{"formula": "K1 La1 O6 Ru2", "sg": "P4/mmm", "xc": "GGA-PBEsol", "density of states within about 0.2 eV of the Fermi energy [states/eV per atom]": 0.690, "DOS spin polarization near E_F [%]": 7.12}